DFT results

[PET-OMat-S (machine-learned potential)] CoAu3Sn4 (P-3m1): formation energy = -0.2 eV per atom
[r²SCAN] Hf2Ti2In2AlGa (Pmm2): formation energy = -0.4 eV per atom
[r2SCAN+rVV10] OsNi6Cu (P4/mmm) (remark: doubtful: a missing or small moment may come from starting with too little spin, or none): formation energy = 0.1 eV per atom
[SevenNet-l3i5 (machine-learned potential)] BaSeCl (C2/m): formation energy = -2.0 eV per atom
[optPBE-vdW] C6H6Se6 (P21/c) (remark: doubtful: it includes the strain energy of another functional's geometry): formation energy = 0.2 eV per atom
[AM05] Pb3Au2Zn2P4 (P-3m1) (remark: doubtful: it includes the strain energy of another functional's geometry): formation energy = -0.1 eV per atom
[LDA] AsOF (P21): formation energy = -1.7 eV per atom
[WC] RuNiGe2Si2 (R-3m) (remark: doubtful: it includes the strain energy of another functional's geometry): formation energy = -0.2 eV per atom
[SCAN] BaHfV2O8 (P-3m1): formation energy = -3.2 eV per atom
[rVV10] NbZr3Se5Te3 (P3m1): formation energy = -0.9 eV per atom
[MS2] AgGa2PSe2 (I-4m2) (remark: doubtful: it includes the strain energy of another functional's geometry): formation energy = -0.4 eV per atom
[r2SCAN+rVV10] ScHfNi4Si2 (Amm2): formation energy = -0.7 eV per atom
[SevenNet-l3i5 (machine-learned potential)] Ni4GaGe3 (R3): formation energy = -0.3 eV per atom
[HSE06] RbAlBiH (R3m): formation energy = -0.3 eV per atom
[vdW-DF-cx] Mn2Pd3Au3 (Pmmm) (remark: doubtful: it includes the strain energy of another functional's geometry): formation energy = -0.2 eV per atom
[OFR2] TaCu5 (P-62m): formation energy = 0.1 eV per atom
[MACE-MPA-0 (machine-learned potential)] HfAgSiAs (P4/nmm): formation energy = -0.4 eV per atom
[PET-OMat-S+D3(BJ) (machine-learned potential)] Zn5In2S8 (I-4m2): formation energy = -0.8 eV per atom
[rVV10] InSbSe4 (P-1): formation energy = -0.2 eV per atom
[LDA] U2PdC2 (I4/mmm): formation energy = -0.1 eV per atom
[HSE06] MnCu2B4 (Immm) (remark: doubtful: it includes the strain energy of another functional's geometry): formation energy = 0.2 eV per atom
[GGA-PBEsol] Co5Fe (Cmmm): formation energy = 0.0 eV per atom
[WC] Sr2Cd3ZnGa4 (P-4m2) (remark: doubtful: it includes the strain energy of another functional's geometry): formation energy = -0.4 eV per atom
[GGA-PBEsol] LuAg2O4 (I41/a): formation energy = -1.4 eV per atom